Computed values

- tetra-auricupride (AuCu), W_Au defect, substituted fraction x = 1/16: optPBE-vdW density of electronic states g(E) within roughly 0.4 eV on either side of the Fermi level 0.371 states/eV per atom